Calculated properties

IrPd$_2$Te$_6$ (P$\bar{3}$1m, trigonal), (10$\bar{1}$0) face, 6.2 Å slab
functional: r2SCAN
average nearest-neighbor distance: 2.628 Å
geometric slab thickness excluding atomic radii: 3.750 Å
separation of the closest pair of atoms: 2.621 Å

LaZrAs (P4/nmm, tetragonal), (100) face, 10.4 Å slab
functional: r2SCAN
average nearest-neighbor distance: 2.939 Å
geometric slab thickness excluding atomic radii: 8.572 Å
separation of the closest pair of atoms: 2.818 Å

Sc$_2$ZrIn, (100)-oriented slab, ~13 Å slab cut parallel to {110} of the tetragonal parent structure, with Er occupying the outermost Sc sites
functional: PBEsol
average nearest-neighbor distance: 3.052 Å
thickness excluding van der Waals radii: 11.68 Å
nearest-neighbour separation between a substitutional atom and the host film: 3.135 Å

ScGe3 (Cmcm), (001) surface, 7.6 Å film
functional: r2SCAN
average nearest-neighbor distance: 2.573 Å
geometric slab thickness excluding atomic radii: 5.933 Å
separation of the closest pair of atoms: 2.469 Å

AlBN$_2$ (R3m, rhombohedral), (11$\bar{2}$0) face, 8.5 Å slab
functional: HSE06
average nearest-neighbor distance: 1.589 Å
geometric slab thickness excluding atomic radii: 7.390 Å
separation of the closest pair of atoms: 1.453 Å

Ca$_3$Mg$_2$Al$_7$ (C2/m, monoclinic), (100) face, 13.8 Å slab
functional: PBEsol
average nearest-neighbor distance: 2.888 Å
geometric slab thickness excluding atomic radii: 12.70 Å
separation of the closest pair of atoms: 2.758 Å

CrRuIrGa (F$\bar{4}$3m, cubic), (110) face, 6.3 Å slab
functional: PBEsol
remark: not the ground state
average nearest-neighbor distance: 2.492 Å
geometric slab thickness excluding atomic radii: 4.794 Å
separation of the closest pair of atoms: 2.381 Å

TiCo$_2$Si (Fm$\bar{3}$m, cubic), (110) face, 8.0 Å slab
functional: r2SCAN
average nearest-neighbor distance: 2.408 Å
geometric slab thickness excluding atomic radii: 6.232 Å
separation of the closest pair of atoms: 2.348 Å

MgPtO3 (R3c), (11-20) surface, 5.2 Å film
functional: r2SCAN
average nearest-neighbor distance: 1.944 Å
geometric slab thickness excluding atomic radii: 4.350 Å
separation of the closest pair of atoms: 1.829 Å

Ca2Ir2GaAl (C2/c), (001) surface, 8.3 Å film
functional: r2SCAN
average nearest-neighbor distance: 2.636 Å
geometric slab thickness excluding atomic radii: 6.376 Å
separation of the closest pair of atoms: 2.412 Å

HfAu$_4$Ga (Cmmm, orthorhombic), (100) face, 4.9 Å slab
functional: r2SCAN
average nearest-neighbor distance: 2.781 Å
geometric slab thickness excluding atomic radii: 2.947 Å
separation of the closest pair of atoms: 2.727 Å

NiSnSb$_2$ (P3m1, trigonal), (11$\bar{2}$0) face, 8.2 Å slab
functional: PBEsol
average nearest-neighbor distance: 2.539 Å
geometric slab thickness excluding atomic radii: 6.202 Å
separation of the closest pair of atoms: 2.418 Å